DFT results

the aqueous oxidation of the Si-Sn bond of SiF3-SnH3 (a cluster model of SiGeSn) by HO2⁻, 3 further explicit waters, etchant at 1 mol/L, multistep oxidation by r²SCAN-D4/SMD//B3LYP-D4 (remark: this method missed its lab check) -> Gibbs energy of the seventh transition state relative to the separated reactants (Sn-O forms, Si-Sn breaks, O-O breaks and 3 H transfers, 25 °C) -58.2 kJ/mol